[r2SCAN+rVV10] Ca1 O4 Ti2 (Cmcm, No. 63): incompressibility = 202 GPa
[DFT-r2SCAN] Hf3SiN2 (P63/mmc): incompressibility = 214 GPa
[r2SCAN+U] LaMoO3 (Pnma): incompressibility = 177 GPa
[DFT-r2SCAN] C3 Ho2 Mo2 (C2/m, No. 12): incompressibility = 170 GPa